{"compound": "Zn(C₂H₅)₂(ads) on C₂H₅-precovered Mo(110) with a C₂H₅ areal density of 3.6 × 10^14 cm⁻²", "system": "periodic surface cell of 1.12 square nanometres", "method": "r²SCAN+rVV10//rev-vdW-DF2", "remark": "the same calculation in rev-vdW-DF2 missed its lab check on clean surfaces; the layer rearranges into a higher form than its reference, and a lower one may exist; an adsorbed state may be short-lived; it may split as it lands", "change in adsorption energy from the clean surface (positive if weaker) [eV]": 0.45}
{"compound": "wurtzite Al₀.₈₃Sc₀.₁₇N alloyed with La at 4.17% of the cation sites", "system": "fully relaxed Al₃₈Sc₈La₂N₄₈ supercell, one special quasi-random structure", "method": "LDA", "remark": "the same calculation in r2SCAN+rVV10 missed its lab check", "optical permittivity perpendicular to c": 5.24, "optical permittivity along c": 5.39}
{"compound": "reaction Rh(C2H4)2(acac)(g) + 3 H2O(g) → Rh(s) + 2 C2H4(g) + 5 CO(g) + 13/2 H2(g)", "system": "acac: acetylacetonate", "method": "rev-vdW-DF2", "remark": "this method missed its lab check, putting depositions too far uphill", "electronic reaction energy [eV]": 8.38, "reaction free energy with each gas at 1 bar (200 °C) [eV]": 0.46, "reaction free energy with each gas at 1 bar (300 °C) [eV]": -0.85, "reaction free energy with each gas at 1 bar (400 °C) [eV]": -2.17}
{"compound": "hydroxylated m-HfO₂(1̄11) (2.3 terminal OH and 2.3 μ-OH per nm²)", "system": "band of the bend of OH bonded to two Hf (the 2nd highest in wavenumber of 4 such; one mode per cell) at the reacting site after the step O-H* + Hf(OMe)4 → O-Hf(OMe)3* + MeOH, slab model with a cell area of 1.3 nm²", "method": "PBEsol", "remark": "such values missed their lab check in r2SCAN+rVV10; the product may have lower forms", "harmonic wavenumber [cm-1]": 986}
{"compound": "SiMe3(OH) adsorbed on a free monolayer of MoS2", "system": "associative (non-dissociative) adsorption at 0.72 nm⁻²", "method": "rev-vdW-DF2//r²SCAN+rVV10", "remark": "not checked against measurements", "adsorption energy (negative if bound) [eV]": -0.36}
{"compound": "w-AlN:In with In at 8.33% of cation sites, filling adjacent (0001) cation layers successively", "system": "supercell of Al₄₄In₄N₄₈, σij = 0 for all components", "method": "HSE06", "remark": "the same calculation in r2SCAN+rVV10 missed its lab check", "optical permittivity perpendicular to c": 4.29, "optical permittivity along c": 4.48}
{"compound": "reaction 3 Ir(EtCp)(cod)(g) + 5 SiH4(g) → Ir3Si5(s) + 3 cyclo[C(CHCH3)CHCHCHCH](g) + 6 C2H4(g) + 3 C2H2(g) + 5/2 H2(g) + 6 CH4(g)", "system": "cod: 1,5-cyclooctadiene", "method": "CCSD(T) with measured sublimation enthalpies and rev-vdW-DF2's formation energy of the solid", "reaction enthalpy at 298 K [eV]": 0.93}
{"compound": "non-crystalline InGaZnO₄", "system": "O atom (bonded to 2 In, 1 Ga and 1 Zn; 2.72 Å from the defect) at an O vacancy holding one H (charge -1; as H on metal; the missing O was bonded to 3 In and 1 Zn; nearest metals Zn at 1.6 Å, In at 2.0 Å, In at 2.3 Å, In at 2.5 Å and Ga at 3.6 Å)", "method": "LAK on r²SCAN geometries", "remark": "such values missed their lab check; a learned potential made the glass; metals trap two of the electrons, and in HSE06 such forms are almost never as stable as charge +1", "quadrupole coupling C_Q of ¹⁷O [MHz]": 2.30}
{"compound": "[Hf(NH₃)(OH)₂(H₂O)₅]2+ in water", "system": "trigonal dodecahedral, S = 0", "method": "ωB97M-V/SMD//B3LYP-D4 with 12 explicit outer waters", "total intrinsic atomic orbital charge on the outer waters [e]": 0.50}
{"compound": "aqueous cleavage of the Si-C bond of Si(OH)3-CH2SiH3 (a cluster model of SiC or SiCO) by HF with H3O⁺", "system": "3 further explicit waters, etchant at 1 mol/L, its parts already together, dissociative path", "method": "r²SCAN-D4/SMD//B3LYP-D4", "remark": "this method missed its lab check", "Gibbs energy barrier at 25 °C (largest rise from the reactants or any minimum reached first) [kJ/mol]": 134.8, "log10 of the Eyring rate per bond in s⁻¹ (25 °C, 1 mol/L of preassociated etchant)": -10.8}
{"compound": "cyclic adsorbate cyclo[C(CH₂CH₃)CH₂CH₂CH₂CH] on an Ir(211) slab", "method": "rev-vdW-DF2", "shortest bond from adsorbate C to surface Ir [Å]": 2.15, "shortest bond from adsorbate H to surface Ir [Å]": 1.91, "longest C-C bond length within the adsorbate [Å]": 1.54, "C-H bond length within the adsorbate [Å]": 1.18}
{"compound": "Mo3Si", "space_group": "Pm-3n", "system": "randomly placed Mo vacancies, 6.2 per 100 lattice sites, or 8% of the Mo sites, atoms at rest, averaged over directions", "method": "LDA + Kubo-Greenwood on PBEsol geometries", "remark": "not checked against measurements", "residual resistivity [μΩ cm]": 103, "residual resistivity per defect concentration [μΩ cm per % of sites]": 16}
{"compound": "amorphous 3:1:2 indium-gallium-zinc oxide", "system": "In atom (bonded to 5 O; 3.33 Å from the defect) at an O vacancy (charge +2; the missing O was bonded to 1 In, 1 Ga and 2 Zn; nearest metals Zn at 2.0 Å, Zn at 2.3 Å, In at 2.6 Å, Ga at 2.6 Å and In at 3.3 Å)", "method": "r2SCAN", "remark": "such values missed their lab check, which had only other elements; a learned potential made the glass", "quadrupole coupling C_Q of ¹¹⁵In [MHz]": 251, "field-gradient asymmetry η": 0.82}
{"compound": "alpha-phase Al₂O₃ with a clean exposed (0001) plane", "system": "ordered monolayer of the carboxylic acid C13H23F3O2 (R-COOH → RCOO* + H*, R = 12,12,12-trifluorododecyl, H* on a surface anion), surface density 3.41 molecules per nm², 2 in each cell", "method": "optB88-vdW on rev-vdW-DF2 geometries", "remark": "not checked against measurements", "reaction energy per molecule (from the uncoated surface and the gas, negative if favourable) [eV]": -3.85}
{"compound": "the aqueous cleavage of the Si-O bond of Si(OH)-O at a corner of the prism Si6O9, on the edge between its two triangles, whose other corners bear H (a cluster model of SiO2) by water", "system": "3 further explicit waters, in pure water, associative path", "method": "ωB97M-V/SMD//B3LYP-D4", "remark": "this method missed its lab check", "electronic energy of the product complex relative to the separated reactants [kJ/mol]": -37.8}
{"compound": "gaseous CH2F2", "method": "PBE0-D3(BJ)", "dipole moment [D]": 1.89, "HOMO energy [eV]": -9.94, "calculated HOMO-LUMO gap [eV]": 9.86, "zero-point energy [kJ/mol]": 86.3, "standard entropy at 298 K [J/(mol K)]": 246, "harmonic wavenumber of the strongest infrared band [cm-1]": 1116}
{"compound": "ScAl7N8", "space_group": "Cm", "system": "Fe on Al's site, an ordered alloy, on the 2a site with 4 N neighbours at a mean 1.91 Å", "method": "r2SCAN", "distance from the Fe atom to its nearest neighbour, N (charge +3) [Å]": 1.75, "displacement of the Fe atom from the lattice site (charge +3) [Å]": 0.02, "distance from the Fe atom to its nearest neighbour, N (charge +2) [Å]": 1.81, "displacement of the Fe atom from the lattice site (charge +2) [Å]": 0.03, "distance from the Fe atom to its nearest neighbour, N (charge +1) [Å]": 1.85, "displacement of the Fe atom from the lattice site (charge +1) [Å]": 0.00}
{"compound": "H-covered InP(001), 2×2 reconstructed", "system": "neutral N atom on P's site, 1.39 nm² periodic cell with one H atom on every dimer", "method": "r²SCAN+rVV10", "mean length of the N atom's bonds to the host (in the top atomic layer (a covered site)) [Å]": 2.17, "mean length of the N atom's bonds to the host (in the top atomic layer (a threefold site next to one anion)) [Å]": 2.00, "mean length of the N atom's bonds to the host (in the third atomic layer) [Å]": 2.20, "mean length of the N atom's bonds to the host (in the fifth atomic layer) [Å]": 2.23, "mean length of the N atom's bonds to the host (in the seventh atomic layer) [Å]": 2.22, "mean length of the N atom's bonds to the host (in the ninth atomic layer) [Å]": 2.23}
{"compound": "SiO₂/Si₃N₄ interface model 2", "system": "mean line of the regular Si atoms inside the amorphous SiO2 in a stack", "method": "PBEsol ΔSCF on HSE06 geometries", "remark": "one small model of the interface; the frozen core made Si's shifts 12% too large in test molecules; includes this model's interface dipole", "core-level Si 2p binding-energy shift (relative to the mean line inside the amorphous Si3N4) [eV]": 1.85}
{"compound": "formation of the CF₂CH₂OH⁺/F⁻ ion pair in electron collisions with free CF₃CH₂OH molecules", "system": "parent molecule: 2,2,2-trifluoroethanol", "method": "CCSD(T)//ωB97X-D3(BJ)", "remark": "not checked against measurements", "thermochemical threshold energy at 0 K [eV]": 10.00}
{"compound": "loss of Cl⁻ from SOCl₂ on gas-phase electron attachment to leave neutral SOCl", "method": "ωB97M-V//ωB97X-D3(BJ)", "remark": "not checked against measurements", "thermochemical threshold energy at 0 K [eV]": -1.42}
{"compound": "α-Si3N4", "space_group": "P31c", "system": "interstitial Mg", "method": "r2SCAN", "distance from the Mg atom to its nearest neighbour, N (charge 0) [Å]": 2.13}
{"compound": "the gas-phase reaction Hf(OMe)4(OMe2) → Hf(OMe)4 + Me2O", "method": "PBE0-D3(BJ)", "Hf-O distance to the leaving ligand in the reactant [Å]": 2.390, "total Wiberg-Mayer bond order to the leaving ligand": 0.23, "relaxed force constant of the bond that breaks [N/m]": 54, "Bader charge on the leaving ligand in the reactant [e]": 0.03, "electronic dissociation energy to unrelaxed fragments [kJ/mol]": 85}
{"compound": "aqueous Ge–Sn oxidation reaction between H₂O₂ and the GeF₃–SnH₃ molecular cluster model of GeSn", "system": "extra explicit H2O: 3, etchant: 1 mol/L, reaction type: multistep oxidation", "method": "ωB97M-V/SMD//B3LYP-D4", "remark": "this method missed its lab check", "Gibbs energy of the fourth transition state relative to the separated reactants (Sn-O forms and Sn-O breaks, 25 °C) [kJ/mol]": 54.0, "Gibbs energy of the fourth intermediate relative to the separated reactants (with the bond broken and nothing in its place, 25 °C) [kJ/mol]": 33.5, "Gibbs energy of the fifth transition state relative to the separated reactants (Ge-O forms and O-O breaks, 25 °C) [kJ/mol]": 95.6, "Gibbs energy of the product complex relative to the separated reactants (25 °C) [kJ/mol]": -360.2}
{"compound": "gaseous GeMe(vinyl)", "system": "name: methyl(vinyl)germanium", "method": "r²SCAN-D4//ωB97X-D3(BJ)", "remark": "not checked against measurements", "vertical ionization energy [eV]": 8.14, "adiabatic ionization energy [eV]": 7.69, "vertical electron affinity [eV]": 0.80, "adiabatic electron affinity [eV]": 0.97, "anion vertical detachment energy [eV]": 1.04}
{"compound": "NbSi₂", "space_group": "P6₂22", "system": "native Si interstitial (Siᵢ), most stable open-site configuration found, dumbbells excluded", "method": "r2SCAN", "relaxation volume (162-site supercell) [Å³]": 17.5}
{"compound": "h-BN-like Al₀.₆₇Sc₀.₃₃N with 16.7% La substitution on the cation sublattice, layers constrained to be planar", "system": "epitaxially strained to the (0001) plane of the wurtzite phase at 0% biaxial strain, single Al₂₄Sc₁₆La₈N₄₈ SQS", "method": "r²SCAN+rVV10", "remark": "not checked against measurements", "energy relative to the wurtzite film [meV per formula unit]": 253.2}
{"compound": "gaseous GaBrI", "system": "name: bromoiodogallium", "method": "ωB97M-V//ωB97X-D3(BJ)", "Ga 4s share of the orbital emptied by vertical ionization [%]": 33, "I 5p share of the orbital emptied by vertical ionization [%]": 27, "Br 4p share of the orbital emptied by vertical ionization [%]": 19, "Ga 4p share of the orbital emptied by vertical ionization [%]": 16, "share of the orbital emptied by vertical ionization that lies outside the free atoms' occupied shells [%]": 5, "root-mean-square radius of the orbital emptied by vertical ionization [Å]": 2.2}
{"compound": "TiSi₂", "space_group": "Fddd", "system": "randomly distributed O interstitials, 2.9 for every 100 atomic sites of the perfect crystal", "method": "r²SCAN on PBEsol geometries", "remark": "the interstitials may not be on their most stable site", "density of states at the Fermi level [states/(eV atom)]": 0.32}
{"compound": "low quartz (SiO₂)", "system": "interstitial H complexed with interstitial F (Hᵢ–Fᵢ), charge 0, C1 symmetry, local vibrational mode: the 3rd highest of 3, mostly of atoms other than the defect's H and F, in a phonon gap", "method": "RPBE at r²SCAN's lattice", "remark": "its lab check passed, but had no case like this", "harmonic wavenumber (72-site cell, one k-point) [cm-1]": 868}
{"compound": "SiI₂CH₂CHCH₂_ad → SiICH₂CHCH₂_ad + I_ad on PtSi (011) (Si-terminated, axes b < a < c)", "method": "RPBE//rev-vdW-DF2", "remark": "not checked against measurements", "reaction energy (each species adsorbed separately) [eV]": -0.48}
{"compound": "the gas-phase reaction AlH2Br → AlHBr + H", "method": "a collision-limit estimate on PBE0-D3(BJ)", "remark": "not checked against measurements", "log10 of an upper bound on the high-pressure rate constant in s⁻¹ (200 °C)": -19.3, "log10 of an upper bound on the high-pressure rate constant in s⁻¹ (300 °C)": -13.0, "log10 of an upper bound on the high-pressure rate constant in s⁻¹ (400 °C)": -8.5}